## K2ZnF4 in I4/mmm, O substituting for F (6-fold site), 1 in 20
r2SCAN+D3(BJ)-ATM results
remark: doubtful
theoretical widest DOS gap near the Fermi level EF: 3.695 eV

## monoclinic Al4InPAs4 in Cm, selenium on the phosphorus site, 1 of 5 replaced
HSE results
theoretical widest DOS gap near the Fermi level EF: 1.942 eV
theoretical energy gap between occupied and unoccupied states: 0.000 eV